{"formula": "amorphous HfO2 surface at a coverage of 6.7 OH per nm²", "case": "C atom (in a molecule with no bond to the surface; bonded to 2 C; one of 2 alike) of intact adsorbed 3-hexyne, θ = 0.84 nm⁻²", "xc": "r2SCAN ΔSCF on r2SCAN+rVV10 geometries", "remark": "its lab check passed, but had no case like this; one small patch, and a learned potential made the glass", "C 1s core ionization energy (relative to the vacuum level of the surface with no adsorbate, calibrated using one experimental peak) [eV]": 289.12}
{"formula": "bare (0001)-oriented ruthenium surface", "case": "C atom (bonded to 3 H and Hf, and to 3 Ru of the surface) of intact adsorbed Hf(MeCp)2Me(OMe), θ = 0.63 nm⁻²", "xc": "r2SCAN ΔSCF on r2SCAN+rVV10 geometries", "remark": "its lab check passed, but had no case like this; partly dissociated, with a bond stretched by over 18%; at best metastable, as a reacted form is lower", "BE(C 1s) relative to the Fermi edge with single-line experimental calibration [eV]": 284.71}
{"formula": "bare β-Si3N4 (10-10) surface", "case": "C atom (in C6H6N; bonded to H and 2 C, and to Si of the surface) of reacted aniline (split into C6H6N (on Si) and H (on N)), θ = 0.76 nm⁻²", "xc": "HSE06 ΔSCF on r2SCAN+rVV10 geometries", "remark": "its lab check passed, but had no case like this; other products may be lower; less sure, as electrons probably drifted into a level that the hole pulls down", "C 1s core ionization energy (relative to the vacuum level of the surface with no adsorbate, calibrated using one experimental peak) [eV]": 291.60}
{"formula": "(101) surface of α-cristobalite SiO2 with a single-silanol density of 4.9 nm⁻²", "case": "C atom (in a molecule with no bond to the surface; bonded to 2 H, N and C; one of 2 alike) of intact adsorbed tetramethylethylenediamine, θ = 0.61 nm⁻²", "xc": "PBEsol ΔSCF on r2SCAN+rVV10 geometries", "remark": "its lab check passed, but had no case like this", "C 1s core ionization energy (relative to the vacuum level of the surface with no adsorbate, calibrated using one experimental peak) [eV]": 292.01}
{"formula": "hydroxylated α-Al2O3 (0001) facet with bridge-bonded OH at a surface concentration of 15.3/nm²", "case": "C atom (in C4H10AlO4; bonded to 3 H and O) of the adsorbed product of the step O-AlMe(OiPr)* + O3 → O-Al(OiPr)(OOOMe)* (earlier: AlMe2(OiPr) monomer binds at O-H and loses Me as CH4), θ = 0.73 nm⁻²", "xc": "r2SCAN ΔSCF on r2SCAN+rVV10 geometries", "remark": "its lab check passed, but had no case like this; the product may have lower forms", "C 1s core ionization energy (relative to the vacuum level of the surface with no adsorbate, calibrated using one experimental peak) [eV]": 290.96}
{"formula": "bare m-ZrO2(-111) surface", "case": "C atom (in C4H9O; bonded to O and 3 C) of reacted tBuOH (split into C4H9O (on Zr) and H (on O)), θ = 0.75 nm⁻²", "xc": "r2SCAN ΔSCF on r2SCAN+rVV10 geometries", "remark": "its lab check passed, but had no case like this; other products may be lower", "C 1s core ionization energy (relative to the vacuum level of the surface with no adsorbate, calibrated using one experimental peak) [eV]": 291.33}